Task: estimate the r2SCAN+rVV10 result for a neutral Cu interstitial in Cs2CaCd2S4 (space group C2/m) (36-atom cell, from the pure elements).
Answer: defect formation energy 2.25 eV

Task: estimate the PBEsol result for a neutral Ir-on-Cu antisite in Mg2IrCu3 (space group R-3m) (24-atom cell, from the pure elements).
Answer: defect formation energy 0.22 eV

Task: estimate the HSE06 result for a neutral Ni interstitial in Ni-Ag-In compound Ni4Ag3In3 (space group P-3m1) (30-atom supercell, referenced to the pure elements) (remark: doubtful: it includes the strain energy of another functional's geometry).
Answer: defect formation energy -0.37 eV

Task: estimate the PBEsol result for a neutral In-on-Ir antisite in Ba3Ir4In4 (space group I-42m) (33-atom cell, from the pure elements).
Answer: defect formation energy 0.15 eV

Q: What does r2SCAN+SOC give for a neutral P vacancy defect in Zr5Sb3P (space group P63/mcm) (36-atom supercell, referenced to the pure elements) (remark: doubtful: it includes the strain energy of another functional's geometry)?
A: The defect formation energy is 1.61 eV.

Q: What does r2SCAN give for a neutral Pt vacancy defect in Co-Pt-Ni compound Co2PtNi (space group I4/mmm) (36-atom supercell, referenced to the pure elements)?
A: The defect formation energy is 2.48 eV.

Q: What does HSE06 give for a neutral Cu vacancy in Fr3Cu3As2 (space group R-3m) (32-atom cell, from the pure elements) (remark: doubtful: it includes the strain energy of another functional's geometry)?
A: The defect formation energy is 1.38 eV.

Task: estimate the PET-OMAD-S (machine-learned potential) result for neutral antisite Pt on the Au sublattice in Sr-Pt-Au compound Sr3Pt7Au2 (space group C2/m) (36-atom supercell, referenced to the pure elements).
Answer: defect formation energy -0.03 eV

Task: estimate the r2SCAN+D3(BJ) result for a neutral Ge vacancy defect in yttrium palladium germanide (Y4Pd3Ge) (space group Pmm2) (32-atom supercell, referenced to the pure elements).
Answer: defect formation energy 2.30 eV

Task: estimate the PBEsol result for a neutral Au vacancy (site 2 of 6) in Au12AgIn3 (space group Amm2) (32-atom cell, from the pure elements).
Answer: defect formation energy 0.53 eV

Q: What does LAK give for a neutral Al vacancy defect (next to 8 Al, 3 Ti and 1 W) in Ti-W-Al compound TiWAl6 (space group C2/m) (24-atom supercell, referenced to the pure elements) (remark: doubtful: it includes the strain energy of another functional's geometry)?
A: The defect formation energy is 2.36 eV.

Q: What does HSE06 give for a neutral Sn vacancy defect (site 1 of 3) in indium tin sulfide (In2Sn3S7) (space group P21/m) (48-atom supercell, referenced to the pure elements) (remark: doubtful: it includes the strain energy of another functional's geometry)?
A: The defect formation energy is 1.26 eV.

Task: estimate the PBEsol result for a neutral Al vacancy defect (7-fold site) in Sr-Zn-Al compound Sr3Zn2Al7 (space group C2/m) (36-atom supercell, referenced to the pure elements).
Answer: defect formation energy 1.35 eV

Task: estimate the PBEsol result for a neutral Si vacancy defect (site 3 of 11) in ordered Ge0.0625Si0.9375 (space group Pmm2) (32-atom cell, Ge-rich growth conditions).
Answer: defect formation energy 3.38 eV

Q: What does LAK give for a neutral Bi vacancy defect in Bi2YbO4I (space group P4/mmm) (32-atom supercell, referenced to the pure elements) (remark: doubtful: it includes the strain energy of another functional's geometry)?
A: The defect formation energy is 7.97 eV.

Task: estimate the r2SCAN result for a neutral P interstitial in V2MgP2O10 (space group C2/m) (30-atom supercell, referenced to the pure elements).
Answer: defect formation energy 1.01 eV